| compound | symmetry | system | method | result |
|---|---|---|---|---|
| Pt₂InAs | Pmn2₁, No. 31 | - | PW91 | density of electronic states g(E) within roughly 0.2 eV on either side of the Fermi level 0.288 states/eV per atom |
| CuAu-ordered Ga2SbAs | P-4m2 | - | SevenNet-l3i5 (machine-learned potential) | ΔHf -0.22 eV/atom |
| Ti3SiO8 | C2/m | - | rigid-ion Morse (force field) | cell volume per atom 9.9 Å3/atom |
| β-WSi₂ | - | - | HSE06 | calculated smallest valence-to-conduction band gap at the same k-point 1.142 eV |
| LaInSb | I4₁md, No. 109 | pressure: 0.5 GPa | PBE | change in cell volume -1.097 % |
| RuPt₂Ni₂Si₄ | P3m1, No. 156 | - | rSCAN | density of electronic states g(E) within roughly 0.2 eV on either side of the Fermi level 0.392 states/eV per atom |
| MgZn4S5 | R3m | +0.5% biaxial strain in the (0001) plane | PBE | strain energy per atom 0.330 meV atom⁻¹; avg. in-plane stress (+ = tension) 0.657 GPa |
| Sn₂Si₃C₄Ge | Cm, No. 8 | +1% isotropic strain within the (001) plane | SevenNet-l3i5 (machine-learned potential) | strain energy per atom 2.454 meV atom⁻¹; avg. in-plane stress (+ = tension) 2.576 GPa |